PbIBr2 (C2/m) by rev-vdW-DF2 → CBM effective mass 0.75 m_e
AlCuS2 (R-3m), same cell size and shape as ScCuS2 by DFT (PBEsol) → CBM effective mass 0.38 m_e [experimental value: unstrained AlCuS2 (I-42d): electron mass = 0.12 m_e (single crystal, exciton reflectivity analysis)]